Calculated properties

Task: estimate the optB88-vdW//rev-vdW-DF2 result for the splitting of CH2CCHC* into CH2C* and CHC* on the Ni2Al3(10-11) surface with aluminum as the outermost layer (remark: the same calculation in rev-vdW-DF2 missed its lab check).
Answer: transition-state energy relative to the adsorbed reactant 1.66 eV

Q: What does LC-ωPBE-D3(BJ)/SMD//B3LYP-D4 give for the aqueous cleavage of the Si-O bond of SiH2(SiH3)-OH (a cluster model of silicon) by water (helped by H3PO4) (1 M etchant, 3 more waters treated explicitly, associative channel) (remark: this method missed its lab check)?
A: The Gibbs free energy of association of the separated reactants into the reactant complex at 25 °C is 25.6 kJ/mol, the free energy of the adduct intermediate relative to the isolated reactants at 25 °C is 58.9 kJ/mol, the G(TS2) − G(separated reactants) for Si–O bond breaking with H transfer at 25 °C is 58.1 kJ/mol and the ΔG of the product complex vs. separated reactants (25 °C) is 17.8 kJ/mol.

Task: estimate the HSE06 on r²SCAN geometries result for the recoil ejection of F from the surface of MgO(100) after 5.7 per nm² O-to-2 F replacements on the bare surface (outermost surface F, 3-fold coordinated to Mg, kicked straight out along the normal, lateral cell area 1.41 nm², 0 K) (remark: not checked against measurements).
Answer: energy cost of removing a neutral fluorine atom with all atomic positions fixed 7.39 eV

Task: estimate the LAK on r²SCAN geometries result for a Zn atom (bonded to 5 O; to 4 O without the defect; 2.56 Å from the defect) at interstitial H (charge +1; as a hydroxyl; nearest metals Zn at 2.4 Å, Zn at 2.5 Å, Zn at 2.6 Å, Zn at 2.7 Å and In at 2.7 Å) in amorphous InZnO_x (In/Zn = 1/2) (remark: such values missed their lab check; a learned potential made the glass; the sign means little, as η is near 1).
Answer: ⁶⁷Zn quadrupolar coupling constant C_Q -12.3 MHz

Q: What does HSE06-D3(BJ) on r²SCAN+rVV10 geometries give for PtSSe(Se-Pt-S)/SnS2, halfway between AbC AcB and AbC BaC, PtSSe on top and its atoms listed from the bottom (site order bottom to top, uppercase = anion, coherently strained layers) (remark: not checked against measurements)?
A: The electrostatic potential jump from the vacuum below to the vacuum above is -818.4 mV.

Q: What does ωB97X-D3(BJ) give for the product complex of the gas-phase protolysis RuCp2 + HBr → RuCpBr + CpH (multiplicity: singlet)?
A: The entropy minus the summed entropies of the isolated reactants, all at 1 bar and 298 K is -130.6 J/(mol K) and the sum of Hirshfeld charges on the atoms of the first reactant is 0.29 e.

Task: estimate the harmonic transition-state theory on r²SCAN+rVV10//rev-vdW-DF2 result for cyclo[C(CH2CH3)CH2CH2CH2CH](ads) → cyclo[C(CH2CH3)CH2CH2CHCH](ads) + H(ads) over Al-terminated NiAl (100) (remark: the same calculation in rev-vdW-DF2 missed its lab check on barriers).
Answer: log10(k_f/s⁻¹) at 200 °C 4.9, log10(k_f/s⁻¹) at 300 °C 6.4, log10(k_f/s⁻¹) at 400 °C 7.4, lg(k_rev/s⁻¹) at 300 °C, site-normalised, unit coverages 2.2 and log10 of the reactive sticking coefficient at 300 °C 0.0

Task: estimate the ωB97M-V/SMD//B3LYP-D4 with no outer waters result for aqueous-phase [Pd(C2H3N3)2(H2O)2]2+ (square planar, singlet, ligand bound by 2 ring N, protonated at ring N ×2; ligand, in any protonation state: 1,2,4-triazole).
Answer: IAO-derived charge on the palladium atom 0.98 e, mean intrinsic atomic orbital charge per 1,2,4-triazole ligand 0.34 e, average intrinsic atomic orbital (IAO) charge per coordinated water molecule 0.17 e and most positive IAO partial charge among the hydrogen atoms 0.450 e

Task: estimate the binary-encounter-Bethe (BEB) theory on G0W0 levels//ωB97X-D3(BJ) result for gaseous AlCl3(PH3) (name: trichloro(phosphine)aluminium) (remark: not checked against measurements).
Answer: electron-impact TICS at 100 eV 16.7 Å², electron-impact TICS at 200 eV 12.6 Å², electron-impact TICS at 500 eV 7.09 Å² and electron-impact TICS at 1000 eV 4.22 Å²

Q: What does PBEsol on HSE06 geometries give for Si on Al's site next to Si on Al's site in θ-Al2O3 [C2/m] (charge -1, spin 1/2, on the Al site with 4 O at a mean 1.77 Å and the Al site with 6 O at a mean 1.93 Å, about Cs symmetry, nucleus: Al with 6 O at 1.82 to 2.05 Å, 4.78 Å from the atom with the most spin) (remark: this charge is never the stable one)?
A: The ²⁷Al quadrupolar coupling constant is 4.92 MHz and the Voronoi atomic spin population ρ is 0.009 electrons.

Task: estimate the DFT-r2SCAN result for an O atom (bonded to 3 Ga; 2.70 Å from the defect) at an O vacancy (charge 0; the missing O was bonded to 3 Ga; nearest metals Ga at 1.6 Å, Ga at 1.8 Å, Ga at 2.1 Å, Ga at 3.1 Å and Ga at 3.3 Å) in Ga2O3 in the amorphous state (remark: not checked against measurements; a learned potential made the glass; with the core hole its sign may differ).
Answer: O 1s XPS binding energy shift (initial-state approximation) referenced to the mean of all O sites in the defect-free film 0.41 eV and O 1s BE shift (initial state only, same atom, defective minus pristine) 0.17 eV

Task: estimate the rev-vdW-DF2//r²SCAN+rVV10 result for Cl adsorbed on clean Pd(111), coverage 3.8 nm⁻² (0.79 nm² surface cell) (remark: its electronic state is in doubt; r2SCAN+rVV10 missed its lab check on level shifts; r2SCAN+rVV10's magnetism here may be an artefact).
Answer: vacuum level relative to the Fermi level 5.66 eV and change in surface work function compared with the surface before modification 0.16 eV

Task: estimate the rev-vdW-DF2//r²SCAN+rVV10 result for the reaction HCl(g) → HCl(surface, split or whole) on initially bare a-HfO2 with 15.1 HCl adsorbed per nm² (1.20 nm² surface cell) (remark: not checked against measurements; a rebuilt layer, which a real surface needn't reach; one patch of a glass that a learned potential made).
Answer: mean differential reaction energy over the coverage step from 10.0 per nm² to this coverage -0.58 eV

Task: estimate the r²SCAN with half a core hole result for an O atom (of a hydroxyl; neighbours Ga at 1.95 Å (which has 5 O), In at 2.16 Å (5 O); H at 0.975 Å; 0.98 Å from the defect) at interstitial H (charge +1; as a hydroxyl; nearest metals Ga at 2.4 Å, Ga at 2.4 Å, In at 2.8 Å, In at 2.9 Å and Ga at 3.0 Å) in amorphous In-Ga oxide (In:Ga = 1:1) (1 eV broadening, energy scale calibrated to ZnO's measured peak) (remark: such values missed their lab check; a learned potential made the glass; includes a lasting rearrangement of the glass).
Answer: O K-edge absorption onset at a cross section of 0.25 Mb 533.42 eV, centroid energy of the O K-edge absorption spectrum between 528 and 548 eV 540.30 eV, location of the 1st of 2 maxima in the O K-edge absorption cross-section 536.6 eV and E_peak (O K-edge XAS, 2nd of 2 peaks) 541.2 eV

Q: What does r²SCAN+rVV10 give for a surface Si atom (bonded to 4 Ni and Si, and to P of the adsorbate; 0.1 Å above the adsorbate-free surface's top heavy atom; one of 2 alike) beside intact adsorbed PCl3 on bare, unpassivated NiSi(010) (space group No. 62, Pnma setting, b shortest) (surface coverage 0.89 nm⁻²) (remark: the thin slab distorts; the surface is metastable, as it has a lower form; at best metastable, as a reacted form is lower)?
A: The shortest Si–Ni bond length is 2.28 Å, the largest bonded Si–Ni distance is 2.42 Å, the bond distance R(Si–Si) is 2.49 Å and the d(Si–P_ads) is 2.39 Å.

Q: What does r²SCAN+rVV10 on rescaled r²SCAN geometries give for Br at a vacancy trap on the Ta sublattice of tantalum(IV) carbide [Fm-3m, #225] (remark: not checked against measurements; the small cell strains the interstitial, raising its energy)?
A: The base-10 logarithm of the number of vacancies per host atom needed to bind half of the bromine atoms at 100 °C is -68.7, the base-10 logarithm of the number of vacancies per host atom needed to bind half of the bromine atoms at 400 °C is -38.4 and the base-10 logarithm of the number of vacancies per host atom needed to bind half of the bromine atoms at 800 °C is -24.4.

Task: estimate the harmonic transition-state theory on optB88-vdW//rev-vdW-DF2 result for Ir(CH2CHCH2)(CO)3* → Ir(CO)3* + CH2CHCH2* on NH-precovered Ir(111) (5.6 NH/nm²) (surface cell area 1.61 nm²) (remark: the same calculation in rev-vdW-DF2 missed its lab check on clean surfaces' barriers; the layer has a lower arrangement that the search missed; the barrier may be far too high, as the path may not begin at the reactant's lowest pose; the layer rearranges into a higher form than its reference, and a lower one may exist; the search may have missed a lower arrangement of the layer; the barrier may be far too high, as the top wasn't joined to the reactant; no saddle, as the path falls straight to the products; may be too fast, as any rise to the separated fragments isn't counted).
Answer: log₁₀ of the reaction probability per gas-surface collision at 300 °C, without blocking by the layer 0.0

Q: What does DFT-PBEsol give for the band of the bend of OH bonded to Si (mixed with the Si-O stretch of OH bonded to Si; motion of the slab's own bonds; one mode per cell) at the reacting site before the step O-H* + Hf(OEt)4 → O-Hf(OEt)3* + EtOH on α-cristobalite SiO2(101) with 4.9 single silanols per nm² (1.6 nm² cell) (remark: not checked against measurements)?
A: The infrared intensity I_⊥ (per cell, field perpendicular to the surface plane) is 11 km/mol.

Q: What does r²SCAN on r²SCAN+rVV10 geometries give for a surface Si atom (bonded to 5 Si; 2.3 Å below the adsorbate-free surface's top heavy atom) beside reacted AlMe3 (split into C2H6Al (on Si) and CH3 (on Si)) on adsorbate-free Si(111) (2×2) surface with adatoms and rest atoms (surface coverage 0.65 nm⁻²) (remark: the real surface's full reconstruction is left out; other products may be lower)?
A: The Bader atomic charge q(Si) in the electronic ground state is -0.47 e and the q_Bader(Si) with the core hole (hole charge included) is -1.49 e.

Q: What does rev-vdW-DF2 give for the reaction CH3* → CH2* + H* on Si-terminated IrSi(011) (axes b < a < c) precovered with 8.9 CH3 per nm² (1.57 nm² cell) (remark: not checked against measurements; the layer has a lower arrangement that the search missed)?
A: The ΔE_r (each adsorbed species calculated separately) is -0.55 eV.

Task: estimate the r²SCAN ΔSCF on r²SCAN+rVV10 geometries result for a C atom (bonded to 3 H and O) of intact adsorbed MeOH on bare Pt(111) (coverage 0.94 per nm²).
Answer: binding energy of the C 1s photoemission line (zero at the Fermi level, calibrated using one measured line) 285.73 eV

Q: What does DFT-r2SCAN give for a Zn atom (bonded to 4 O; 2.42 Å from the defect) at interstitial H (charge -1; as a hydroxyl; nearest metals Ga at 2.3 Å, Zn at 2.4 Å, In at 2.7 Å, Zn at 2.8 Å and In at 2.9 Å) in amorphous 5:1:3 indium-gallium-zinc oxide (remark: not checked against measurements; a learned potential made the glass; it may ionize in a larger cell; metals trap two of the electrons, and in HSE06 such forms are almost never as stable as charge +1; includes a lasting rearrangement of the glass; without the cell's charged background, about 0.2 eV higher per unit of positive charge; with the core hole its sign may differ)?
A: The Zn 1s XPS binding energy shift (initial-state approximation) referenced to the mean of all Zn sites in the defect-free film is 0.15 eV and the Zn 1s BE shift (initial state only, same atom, defective minus pristine) is 0.22 eV.

Q: What does HSE06 ΔSCF on r²SCAN+rVV10 geometries give for a Cl atom (bonded to 2 Zr of the surface) of reacted SiH3Cl (split into SiH3 (on O) and Cl (on Zr)) on bare monoclinic ZrO2(-111) (coverage 0.75 per nm²) (remark: its lab check passed, but had no case like this; other products may be lower)?
A: The Cl 2p3/2 core-level binding energy (CLBE, from the surface's pre-adsorption vacuum level, aligned to one measured peak) is 203.25 eV.

Task: estimate the DFT-r2SCAN result for an unsupported 0.68-nm-thick nanosheet with (11-20) faces, made of elemental ruthenium [P6_3/mmc, #194] (thickness: 5 atomic layers, adsorbate: H (ordered, top side only), coverage: 5 atoms/nm²) (remark: magnetic here, unlike the bulk, perhaps spuriously).
Answer: relaxed interlayer spacing d_1,2 (layers numbered from the top) 1.278 Å, relaxed interlayer spacing d_2,3 (layers numbered from the top) 1.353 Å and relaxed interlayer spacing d_3,4 (layers numbered from the top) 1.348 Å

Task: estimate the DD-r²SCAN result for interstitial N in C [Fd-3m] (net spin 0 μB at charge +1 and 1 μB at charge 0).
Answer: mass-weighted displacement ΔQ between charge states +1 and 0 0.36 amu^½ Å and largest atom displacement on changing charge state, +1/0 0.03 Å

Task: estimate the DFT-r2SCAN result for an O atom (bonded to 2 In and 2 Ga; 2.36 Å from the defect) at interstitial H (charge +1; as a hydroxyl; nearest metals Ga at 2.4 Å, In at 2.6 Å, Ga at 2.7 Å, Ga at 2.7 Å and In at 3.2 Å) in amorphous 3:2:1 indium-gallium-zinc oxide (remark: such values missed their lab check; a learned potential made the glass).
Answer: ¹⁷O NMR quadrupolar coupling parameter C_Q -2.01 MHz and asymmetry parameter η of the electric field gradient tensor 0.66

Q: What does ωB97M-V/SMD//B3LYP-D4 give for scission of the Hf–O linkage in Hf(OH)3–OZr(OH)3 (cluster representing doped or mixed HfO2) by the HF2⁻ anion in water (with 3 extra explicit water molecules and 1 M etchant, route where the new group first attaches to the metal) (remark: this method missed its lab check; includes the metal's uptake of water; the metal may hold too few waters; forms with a further bridge, which can be much lower, were left out)?
A: The ΔG of the product complex vs. separated reactants (25 °C) is -155.7 kJ/mol.

Task: estimate the r²SCAN ΔSCF on r²SCAN+rVV10 geometries result for a Si atom (in C3H7Si; bonded to 3 C, and to 4 Ti of the surface) of reacted SiMe3Cl (split into C3H7Si (on Ti), 2 × H (on Ti) and Cl (on Ti)) on uncovered (0001) face of titanium (surface coverage 0.84 nm⁻²) (remark: its lab check passed, but had no case like this; other products may be lower).
Answer: binding energy of the Si 2p3/2 photoemission line (zero at the Fermi level, calibrated using one measured line) 99.98 eV

Q: What does rev-vdW-DF2 give for a single iridium atom supported on bare m-WO3(001) (adsorption only, no surface reaction) (remark: the same calculation in r2SCAN+rVV10 missed its lab check; an atom lies within the surface)?
A: The adatom binding energy E_b, free-atom reference (positive = bound) is 4.04 eV.

Q: What does rev-vdW-DF2 give for Si-terminated tetragonal WSi2(112) with subsurface interstitial B (1.2 B/nm², most stable site at a depth of 2.15–4.3 Å) (remark: this method missed its lab check on pure metals; reference state: metastable, as a structure with a displaced host atom lies lower)?
A: The energy with respect to surface-adsorbed B is -0.31 eV.

Task: estimate the DFT (LDA) result for the polar Pca2₁ phase of ZrO2 with 6.25 cat.% La and 6.25 cat.% Ta ((001) film, 0% biaxial strain, Zr28La2Ta2O64 SQS cell, homogeneous polarization switching via Pbcm with O crossing the cation planes) (remark: the same calculation in r2SCAN+rVV10 missed its lab check; real films switch at far lower fields).
Answer: intrinsic coercive field from max. dE/dP along the path, forward switching 14.6 MV/cm and E_c,int from the path's maximum slope, backward direction 14.6 MV/cm

Task: estimate the RPBE//rev-vdW-DF2 result for SiHI2 adsorbed on the I-precovered (5.1 nm⁻²), Co/Si-terminated CoSi(100) surface (surface cell area 1.17 nm²) (remark: the same calculation in rev-vdW-DF2 missed its lab check on clean surfaces; the layer rearranges into a higher form than its reference, and a lower one may exist; the search may have missed a lower arrangement of the layer).
Answer: formation energy (gas-phase references: HI, SiH4, H2) 0.34 eV and ΔE_ads relative to the clean surface (positive = weaker adsorption) 2.82 eV